{"compound": "OH-terminated amorphous Al2O3 (7.2 OH nm⁻²)", "system": "reaction [C2H2N3]* + Mo(CO)6 → [C2H2N3]Mo(CO)5* + CO at a full inhibitor layer of 1,2,4-triazole (bound by triazole + OH* → C2H2N3* + H2O; 2.7 per nm²), 1.11 nm² cell, gas at 10 Pa", "method": "transition-state theory on ωB97M-V//r2SCAN+rVV10", "remark": "not checked against measurements; an unconfirmed saddle; one patch of a glass that a learned potential made; the slab has a lower form; with estimated vibrations", "log10 of the net rate per site in s⁻¹ at 150 °C, for this reaction in the absence of competing ones": -10.9, "log10 of the net rate per site in s⁻¹ at 250 °C, for this reaction in the absence of competing ones": -8.8, "log10 of the net rate per site in s⁻¹ at 350 °C, for this reaction in the absence of competing ones": -7.3}
{"compound": "amorphous TiO2 with 4.1 OH per nm²", "system": "reaction OH* + Hacac → acac* + H2O (Hacac = acetylacetone (enol)), 1.46 nm² cell", "method": "ωB97M-V//r2SCAN+rVV10", "remark": "r2SCAN+rVV10 missed its lab check on barriers; one patch of a glass that a learned potential made", "Ea from the adsorbed state [eV]": 0.03, "saddle-point energy relative to the isolated reactants [eV]": -1.19}